Simulation summary

With optB88-vdW, we obtain for Hf₂NbO₈Ti (Cmmm) a net magnetization of 0.07 Bohr magnetons per atom.
With HSE06, we obtain for TaRuPt4 (F-43m) a net magnetization of 0.23 Bohr magnetons per atom.
Calculations on CoLi₉Mg₂O₃ (P3̄m1) with LDA (VWN) yield a net magnetization of 0.07 Bohr magnetons per atom.
With GAM, we obtain for Al₈CoCu₂Ni₂Pt₃ (I4mm) a net magnetization of 0.07 Bohr magnetons per atom.
Calculations on a (111)-oriented surface of cesium hexabromouranate(IV) (Fm3̄m) (t_film = 12.7 Å) with r²SCAN yield a net magnetization of 0.22 Bohr magnetons per atom.
Calculations on MnNbRu₂ (C2/m) with LDA yield a net magnetization of 0.92 Bohr magnetons per atom.
With PBEsol, we obtain for a (112̄0)-oriented surface of CuFeSb (R3m) (t_film = 4.1 Å) a net magnetization of 0.91 Bohr magnetons per atom.
Calculations on the (11-20) surface of MnCu3Al6 (P3m1) (8.2 Å film) with r²SCAN yield a net magnetization of 0.32 Bohr magnetons per atom.
With r2SCAN+rVV10, we obtain for Cl₃FK₂V (Immm) (remark: not the ground state) a net magnetization of 0.43 Bohr magnetons per atom.
With vdW-DF-cx, we obtain for a (110)-oriented surface of CuNiRhZn (F4̄3m) (t_film = 4.1 Å) (remark: doubtful: the smearing may have much effect on the result) a net magnetization of 0.16 Bohr magnetons per atom.
With PBEsol, we obtain for the (110) surface of BaVS3 (C2221) (17.2 Å film) a net magnetization of 0.09 Bohr magnetons per atom.
Calculations on CaF₆Ni₂ (C2/m) with PBEsol yield a net magnetization of 0.44 Bohr magnetons per atom.
With HSEsol, we obtain for Rh6NiPt (Cmmm) (remark: doubtful) a net magnetization of 0.41 Bohr magnetons per atom.
Calculations on a (100) film of Al₃Mn (~9 Å thick, outermost Al replaced by Ga) with r²SCAN yield a net magnetization of 0.56 Bohr magnetons per atom.
With HSE06, we obtain for a (010)-oriented surface of gadolinium trifluoride (Pnma) (t_film = 10.4 Å) a net magnetization of 1.75 Bohr magnetons per atom.
Calculations on the (010) surface of IrNi5 (Cm) (6.4 Å film) with PBEsol yield a net magnetization of 0.71 Bohr magnetons per atom.
Calculations on a sheet of Hf₂Te₆V (C2/m) (1L nanosheet) with r2SCAN+D3(BJ) yield a net magnetization of 0.20 Bohr magnetons per atom.
With LDA, we obtain for a sheet of Hf₃S₂Se₆V (Cm) (1L nanosheet) a net magnetization of 0.09 Bohr magnetons per atom.
With HISS, we obtain for a (112̄0)-oriented surface of lanthanum orthoferrite (R3̄c) (t_film = 8.2 Å) a net magnetization of 0.87 Bohr magnetons per atom.
With PBEsol, we obtain for a (311)-oriented surface of Cu3Au-type MnPt₃ (t_film = 5.8 Å) a net magnetization of 1.11 Bohr magnetons per atom.
Calculations on PtNi2Ag3O6 (C2/m) with HSE06 yield a net magnetization of 0.25 Bohr magnetons per atom.
Calculations on a (100) film of IrNi4 (about 8 Å thick ({310} on the underlying cubic axes), with Fe for the outermost Ni) with vdW-DF-cx yield a net magnetization of 0.89 Bohr magnetons per atom.
Calculations on a (10-10) film of FeHf₂Mn₃ (~12 Å thick, indexed on the ordered crystal's axes) with BLYP yield a net magnetization of 0.66 Bohr magnetons per atom.
With HSE06, we obtain for a (10-10) film of triiron aluminide (thickness ≈ 9 Å, indexed as {10-10} in the underlying hexagonal cell, Ru substituted for the outermost Fe) a net magnetization of 1.92 Bohr magnetons per atom.
Calculations on a (001)-oriented surface of Au₆CrPd₅ (Immm) (t_film = 17.9 Å) with PBEsol (remark: not the ground state) yield a net magnetization of 0.32 Bohr magnetons per atom.
Calculations on a (001)-oriented surface of CoF₄Rb₂ (I4/mmm) (t_film = 6.8 Å) with r²SCAN yield a net magnetization of 0.43 Bohr magnetons per atom.
With PBEsol, we obtain for the (100) surface of CsCo2P2 (I4/mmm) (7.3 Å film) a net magnetization of 0.11 Bohr magnetons per atom.
With PBEsol, we obtain for a (100) film of CrNa₃O₄ (~10 Å thick, indexed on the ordered crystal's axes, outermost O replaced by Se) a net magnetization of 0.12 Bohr magnetons per atom.
Calculations on the (100) surface of U2Ni2Sn (P4/mbm) (13.3 Å film) with LDA yield a net magnetization of 0.33 Bohr magnetons per atom.
Calculations on CuF₆Sn (P1̄) with PBEsol yield a net magnetization of 0.12 Bohr magnetons per atom.
Calculations on a (110)-oriented surface of Cu₄NiRh (P4/mmm) (t_film = 3.6 Å) with LDA yield a net magnetization of 0.12 Bohr magnetons per atom.
With PBEsol, we obtain for H₆K₂Mn (Fm3̄m) a net magnetization of 0.33 Bohr magnetons per atom.